Crystal, Symmetry, Case, lab value, Functional, Remark, Specific surface energy [J m⁻²]
(11-20) Al2C2NbTi3 surface, P3m1, 6.1 Å thick film, -, SevenNet-l3i5 (machine-learned potential), -, 2.15
(11-20) WZ InP surface, -, 4.2 Å thick film, "InP (F-43m): surface energy = 0.86 J/m² (single crystal, (110) face, indentation bend fracture)", r2SCAN, -, 0.56
(100) InN2Sc surface, C2/m, 14.5 Å thick film, -, PBEsol, -, 2.19
(100) InPb4Te5 surface, I4/mmm, 6.8 Å thick film, -, r²SCAN+SOC, doubtful: it includes the strain energy of another functional's geometry, 0.37
rock-salt RbCl, Fm-3m, "(001) surface, 6.7 Å film", -, LDA, doubtful: it includes the strain energy of another functional's geometry, 0.17
(010) Si4TiW surface, Amm2, 8.4 Å thick film, -, PET-OMAD-S (machine-learned potential), -, 2.06
(010) AlN3Sc2 surface, C2/c, 13.9 Å thick film, -, PBEsol, -, 2.72
(001) tetragonal scheelite BiO4V surface, I41/a, 11.6 Å thick film, -, PBEsol, -, 0.40
(110) Ge2HfSi2Ti surface, F222, 8.7 Å thick film, -, PBE, -, 1.79
(100) Ge2Pt3SiTi3 surface, I-4m2, 6.3 Å thick film, -, PET-OMat-S+D3(BJ) (machine-learned potential), -, 2.45
(11-20) CGeSiSn surface, P3m1, 3.7 Å thick film, -, PBEsol, -, 0.84
(0001) Ge2Ta surface, P6222, 6.7 Å thick film, -, PBE, doubtful: it includes the strain energy of another functional's geometry, 1.77
(110) zinc blende CdS surface, F-43m, 12.5 Å thick film, -, LDA, doubtful: it includes the strain energy of another functional's geometry, 0.53
(100) N5NbTi4 surface, I4/m, 10.2 Å thick film, -, PET-MAD-S 1.6 (machine-learned potential), -, 1.81
(001) SC16 AsGa surface, -, 7.1 Å thick film, "AsGa (F-43m): surface energy = 0.76 J/m² ((110) face, fracture surface energy)", LDA, doubtful: it includes the strain energy of another functional's geometry, 0.53
(11-20) wurtzite GaP surface, P63mc, 3.9 Å thick film, "GaP (F-43m): surface energy = 2 J/m² (single crystal, (111) face, indentation bend fracture)", SevenNet-l3i5 (machine-learned potential), -, 0.54
(11-20) AlAs3GaIn surface, P3m1, 6.2 Å thick film, -, SevenNet-0 (machine-learned potential), -, 0.47
CuSn4, Ccce, "(110) surface, 5.6 Å film", -, PBEsol, -, 0.48
(11-20) CGeSi2 surface, R3m, 10.0 Å thick film, -, PBE, doubtful: it includes the strain energy of another functional's geometry, 0.25
(101) CuO surface, P42/mmc, 7.6 Å thick film, -, PBEsol, -, 0.74
beta-Ge3N4, P63/m, "(0001) surface, 7.8 Å film", -, LDA, doubtful: it includes the strain energy of another functional's geometry, 2.37
TiMoC2, R-3m, "(11-20) surface, 4.5 Å film", -, WC, doubtful: it includes the strain energy of another functional's geometry, 3.39
(010) MnP-type GeNi surface, -, 3.4 Å thick film, -, WC, doubtful: it includes the strain energy of another functional's geometry, 1.60
(001) rutile HfO2 surface, P42/mnm, 4.8 Å thick film, -, SevenNet-l3i5 (machine-learned potential), -, 2.23